Simulation summary

According to DFT-r2SCAN, the (01-12) facet of Zr₃O (zirconium oxide) [R-3c] has a workfunction of 3.56 eV. According to DFT-r2SCAN, the (100) facet of Ni₃Ga₂As (nickel gallium arsenide) [Pmn2₁] (non-spin-polarized) has a workfunction of 4.69 eV. At the DFT-r2SCAN level, the (210) facet of FeN (iron nitride) [P4₂/mmc] shows a workfunction of 5.35 eV. Experimentally, VN (Fm-3m) has a work function of 3.56 eV. According to DFT-r2SCAN, the (0001) facet of VN (vanadium nitride) [P6₃/mmc] has a workfunction of 3.52 eV.